| crystal | space group | case | functional | remark | result | experiment |
|---|---|---|---|---|---|---|
| 11.2 F/nm² adsorbed on the initially bare 4H-SiC (11-20) surface | - | removal of one surface atom as SiF3(g), cell area 1.07 nm² | RPBE//r²SCAN+rVV10 | not checked against measurements; a rebuilt layer, which a real surface needn't reach; an upper bound | removal energy (at the easiest site found, with any ligands taken from the surface) 2.86 eV | - |
| rutile TiO<sub>2</sub> with 2 Ti replaced by Y and 1 by Mo in a supercell of 16 formula units | - | lowest in energy of the configurations sampled, zero-stress P1 structure, undistorted rutile axes a ≤ b, monodomain at 0 K with strain held fixed | r²SCAN+rVV10 with PBEsol's Born charges and ε∞ | this method missed its lab check; the rutile cell is partly reconstructed; the rutile cell can't hold a distortion that may lower it; seems to include a switch that may be irreversible; the cell is polar, so this may be a frozen ferroelectric's response; undoped rutile TiO2 comes out much too soft | permittivity between fields of ±1 MV/cm (along c) 276; polarization induced by 1 MV/cm (along c, in the stiffer sense) 13.97 μC/cm²; energy density stored at 1 MV/cm (along c, in the stiffer sense) 6.78 J/cm³; polarization induced by 1 MV/cm (along c, in the softer sense) 34.72 μC/cm²; energy density stored at 1 MV/cm (along c, in the softer sense) 12.69 J/cm³ | - |
| on Rh(100), the step Rh(cyclo-CCHCHCHCH)(CH<sub>2</sub>CHCHCH<sub>2</sub>)(a) → Rh(CH<sub>2</sub>CHCHCH<sub>2</sub>)(a) + cyclo-CCHCHCHCH(a) | - | - | harmonic transition-state theory on optB88-vdW//rev-vdW-DF2 | the same calculation in rev-vdW-DF2 missed its lab check on barriers; an adsorbate's ring lies on the surface, and has nearly left its metal | log10 of the forward rate constant in s⁻¹ (200 °C) 3.8; log10 of the forward rate constant in s⁻¹ (300 °C) 5.3; log10 of the forward rate constant in s⁻¹ (400 °C) 6.4 | - |
| bare Ru(0001) | - | band of the C-C stretch of CH3 bonded to C (mixed with the rock of CH3 bonded to C; the higher in wavenumber of 2 such; one mode per cell) at the reacting site after the step AlMe2(OiPr) → AlMe(OiPr)* + Me*, 1.0 nm² cell | PBEsol | such values missed their lab check in r2SCAN+rVV10; the product may have lower forms | harmonic wavenumber 1119 cm-1 | - |
| solution equilibrium [Sc(SO<sub>4</sub>)(H<sub>2</sub>O)<sub>5</sub>]^+ + H<sub>2</sub>O <=> [Sc(SO<sub>4</sub>)(OH)(H<sub>2</sub>O)<sub>5</sub>] + H^+ (water as solvent) | - | ligand, in any protonation state: sulfate | ωB97M-V/SMD//B3LYP-D4 with 12 explicit outer waters plus a DLPNO-CCSD(T) correction found without them | the same calculation in ωB97M-V/SMD missed its lab check; the method's mean absolute error on like measurements is 1.9 log units | pKa at 25 °C 8.6 | - |
| orthorhombic NiSi | Pnma | W randomly substituted for Ni, 12% of Ni sites, equivalent to 6.2 per 100 total lattice sites | PBEsol | a cell changed shape, which a film might not allow | root-mean-square displacement of the atoms from their lattice sites 0.15 Å; largest principal strain against the perfect crystal at equal volume (in any cell, uncertain by up to 2 points) 5.2 % | - |
| rutile (TiO<sub>2</sub>) | - | substitutional Pt on the Ti site (PtTi), charge -2, atom: Ti with 6 O at 1.89 to 2.00 Å, 3.6 Å from the defect | r2SCAN | the ground state's spin is unsure | Bader charge of Ti (ground state) 2.27 e; change in the Bader charge of Ti (from the perfect crystal) -0.07 e | - |
| the reaction CoCp(CO)2(g) + 12 H2O(g) → Co(s) + 7 CO2(g) + 29/2 H2(g) | - | - | ωB97M-V with measured sublimation enthalpies | this method missed its lab check | reaction enthalpy at 298 K 2.65 eV | - |
| monoclinic ScAl<sub>7</sub>N<sub>8</sub> | Cm | substitutional Ba on the Al site (BaAl), ordered compound, not a random alloy, Wyckoff site 2a, 4 × N at d<sub>avg</sub> = 1.91 Å | DD-RSH-CAM | a lower state may be missing; this method missed its lab check | transition level above valence band (0/-1) 2.05 eV; transition level below conduction band (0/-1) 3.95 eV | - |
| reaction Co(CH2CHCH2)(CO)3(g) + Si2Cl6(g) + 2 H2(g) → CoSi2(s) + 3/2 C2H2(g) + 3 CO(g) + 6 HCl(g) | - | - | ωB97M(2) with measured sublimation enthalpies and rev-vdW-DF2's formation energy of the solid | the same calculation in ωB97M-V missed its lab check | reaction enthalpy at 298 K 9.58 eV | - |
| cubic TiN(223) | Fm-3m | unreconstructed step, vicinal (111) with Ti-terminated terraces, lowest-energy edge in PBEsol at midway chemical potentials, least-coordinated atom N (3 neighbours), 1.3 extra N atoms per period compared with bulk and terraces | r²SCAN+rVV10 on rescaled PBEsol geometries | not checked against measurements; run without spin, though a magnetic state lies lower | work function 4.47 eV | TiN (Fm-3m): work function 3.75 eV |
| V_O defect in the interface region of SiO<sub>2</sub> on Si(001) | - | 5.3 Å from interface 1 on the amorphous SiO<sub>2</sub> side | HISS | one site in one model; a metastable level in HSE06; the same calculation in HSE06 missed its lab check | transition level above valence band of Si (+2/+1) 0.19 eV | - |
| beta-Ga<sub>2</sub>O<sub>3</sub> | - | substitutional Mg on the Ga site (MgGa), 4i Wyckoff site, 6 O neighbours, mean distance 2.00 Å, chemical potentials set to the elemental phases | HSE06 | not checked against measurements | formation energy with Fermi level at valence band top (charge +1) -0.01 eV | - |
| gaseous Zr(OtBu) | - | name: (tert-butoxo)zirconium | binary-encounter-Bethe (BEB) theory on G0W0 levels//ωB97X-D3(BJ) | not checked against measurements | peak total electron-impact ionization cross section 20.4 Å²; electron energy at the peak of the ionization cross section 65 eV | - |
| Si<sub>3</sub>N<sub>4</sub> on (001)-oriented Si | - | Si atom (bonded to 3 Si at 2.36 to 2.50 Å; 2.1 Å from the defect's centre; 8.2 Å into the Si from the other interface) at a Si vacancy (charge 0; 9.3 Å into the Si from the interface) in a stack | PBEsol ΔSCF on HSE06 geometries | atoms' shifts narrowly missed their lab check; one small model of the interface; the frozen core made Si's shifts 12% too large in test molecules | core-level Si 2p binding-energy shift (relative to the same atom without the defect) -0.07 eV; initial-state part of the Si 2p shift (relative to the same atom without the defect) 0.42 eV; final-state (screening) part of the Si 2p shift (relative to the same atom without the defect) -0.49 eV | - |
| cleavage of the Si–O bond by aqueous F⁻ in the Si(OSiH<sub>3</sub>)F<sub>2</sub>-OSiH<sub>3</sub> cluster model of SiO<sub>2</sub> | - | with 6 extra explicit water molecules and 1 M etchant, via an associative route | ωB97M-V/SMD//B3LYP-D4 | this method missed its lab check | electronic energy of the third intermediate relative to the separated reactants (adduct) -59.8 kJ/mol; electronic energy of the fourth transition state relative to the separated reactants (H transfer) -48.9 kJ/mol; electronic energy of the fourth intermediate relative to the separated reactants (adduct) -58.6 kJ/mol; electronic energy of the fifth transition state relative to the separated reactants (Si-O breaks) -51.7 kJ/mol; electronic energy of the product complex relative to the separated reactants -82.7 kJ/mol | - |
| substitutional chlorine impurity (Cl_O) in an amorphous oxide of In and Ga in the atomic ratio 1:5 | - | - | HSE06 | a learned potential made the glass; not checked against measurements; the sites that gave a value needn't be typical | standard deviation over sites of the reaction energy of filling the O vacancy (from ½Cl2, charge +2 when empty and +1 when filled, Fermi level at the conduction band minimum) 0.72 eV | - |
| alpha-Al2O3 | R-3c | interstitial Fe, charge +1, 3 unpaired electrons, no free-carrier scattering, averaged over directions | PBEsol (partly with r²SCAN force constants) + T-matrix and Boltzmann transport | the same calculation in r2SCAN missed its lab check on dopants that give free carriers; the defect's scattering is probably a little low; leaves out scattering by the defect's spin or reorientation; sensitive to a small gap between the defect's levels | lattice thermal conductivity at 300 K (1e17 defects/cm³) 36.4 W/(m K); lattice thermal conductivity at 300 K (1e18 defects/cm³) 36.3 W/(m K); lattice thermal conductivity at 300 K (1e19 defects/cm³) 34.6 W/(m K); lattice thermal conductivity at 300 K (1e20 defects/cm³) 26.1 W/(m K); lattice thermal conductivity at 300 K (1e21 defects/cm³) 12.5 W/(m K) | - |
| cubic OsAl | Pm-3m | neutral Al vacancy (VAl) | PBEsol on r²SCAN geometries | not checked against measurements; the vacancy reconstructs | formation energy (against bulk Al) 3.01 eV | - |
| amorphous Ni<sub>60</sub>Nb<sub>40</sub> with one Nb atom replaced by Si | - | mean across local environments, one per site | RPBE on r²SCAN geometries | not checked against measurements; a learned potential made the glass; only 2 sites gave a value | substitution energy (against bulk Si and bulk Nb) -0.39 eV | - |
| stibnite Sb2S3 | Pnma | W on Sb's site, on the 4c site with 5 S neighbours at a mean 2.70 Å | DD-RSH-CAM | spin-orbit coupling matters here, and is left out; less sure for a partly filled d or f shell; the carriers may be the host's own | transition level above valence band (0/-2) 1.49 eV; transition level below conduction band (0/-2) 0.32 eV | - |
| amorphous oxide with a metal composition of In:Ga:Zn = 1:2:1 | - | Zn atom (bonded to 3 O and 1 H; to 4 O without the defect; 1.67 Å from the defect) at an O vacancy holding one H (charge -1; as H on metal; the missing O was bonded to 1 In, 1 Ga and 1 Zn; nearest metals Zn at 1.7 Å, Ga at 1.9 Å, In at 2.6 Å, Ga at 3.0 Å and Ga at 3.4 Å) | r2SCAN | not checked against measurements; a learned potential made the glass; it may ionize in a larger cell; metals trap two of the electrons, and in HSE06 such forms are almost never as stable as charge +1; without the cell's charged background, about 0.2 eV higher per unit of positive charge; with the core hole its sign may differ | initial-state Zn 1s binding-energy shift (relative to its element's mean in the defect-free film) 0.17 eV; initial-state Zn 1s binding-energy shift (relative to the same atom without the defect) 0.63 eV | - |
| Ge(100)-(2×1) with one OH and one H coadsorbed on each dimer in a non-alternating arrangement along the row | - | Cl atom (bonded to Ge of the surface; accepting an H bond from O) of reacted ZrCl4 (split into Cl3HOZr (with OH from the slab, on O) and Cl (on Ge)), adsorbed at an areal density of 0.78/nm² | r²SCAN ΔSCF on r²SCAN+rVV10 geometries | its lab check passed, but had no case like this; other products may be lower | core-level Cl 2p3/2 binding energy (from the vacuum level of the adsorbate-free surface, calibrated to one measured line) 203.43 eV | - |
| thulium-doped Hf<sub>0.5</sub>Zr<sub>0.5</sub>O<sub>2</sub>, monoclinic P21/c polymorph, 18.8% cation-site substitution, 4.69% of O sites vacant as compensation | - | no applied stress, one SQS realization with cell contents Hf<sub>13</sub>Zr<sub>13</sub>Tm<sub>6</sub>O<sub>61</sub> | LDA | not checked against measurements; the polar phase is strongly distorted | energy relative to the polar Pca21 phase -8.0 meV per formula unit | - |